Computed values

AlPt₂ in Pnma by r²SCAN -> lowest volume plasmon energy E_p 21.07 eV
IrTeSe4 in C2/m by r2SCAN+rVV10 -> principal component of the electric field gradient at the iridium site 9.16 ×10²¹ V/m², Ir-site field-gradient asymmetry parameter 0.82, modulus of the iridium nuclear quadrupole coupling e²Qq/h 181 MHz, highest NQR transition frequency for Ir 99.9 MHz
Sb₂Sn₂Te₅ in P3̄m1 by HSE06 + spin-orbit coupling -> Seebeck coefficient S of the undoped material at room temperature 89 μV K⁻¹
Co₃Mn₅ in Cmmm by r2SCAN + spin-orbit coupling -> MAE per unit volume 0.11 MJ/m³, MCA energy 0.0081 meV per magnetic atom, magnetocrystalline anisotropy field μ₀H_A 0.16 T, magnetic hardness parameter κ 0.22, upper limit of the energy product 192 kJ/m³
BaO₈P₂Si in C2/m, Nb at the Si position (Nb(Si)) by r2SCAN with HSE06 band edges -> zero-phonon line energy E_ZPL for capture of an electron by the defect with charge +1 3.74 eV
IrNi₂Sc in P4/mmm by r²SCAN -> principal component of the electric field gradient at the iridium site -12.4 ×10²¹ V/m², Ir-site field-gradient asymmetry parameter 0.00, modulus of the iridium nuclear quadrupole coupling e²Qq/h 244 MHz, highest NQR transition frequency for Ir 122 MHz
SrGeS2 in C2/m by r2SCAN+rVV10 shifted to the HSE06 gap -> optical absorption edge at 10 μm⁻¹ (direct transitions only) 1.33 eV, α at 589 nm (direct transitions only) 7.3 per μm
Ca₃HgI₈ in R3̄m by r2SCAN+rVV10 -> principal component of the electric field gradient at the mercury site -0.194 ×10²¹ V/m², Hg-site field-gradient asymmetry parameter 0.40
CoCrSe₄ in P2/m by r2SCAN + spin-orbit coupling -> MAE per unit volume 0.061 MJ/m³, MCA energy 0.043 meV per magnetic atom
Ta2Ru3Sn in Pmmm by r²SCAN -> ρλ along the worst axis 57.6 ×10⁻¹⁶ Ω m²
MgZr on amorphous SiO2 by r²SCAN (remark: a learned potential made the glass) -> unrelaxed work of adhesion 1.134 J/m^2
Cs₃F₇Si in P4/mbm by r²SCAN -> hole Fröhlich parameter α_h 19.7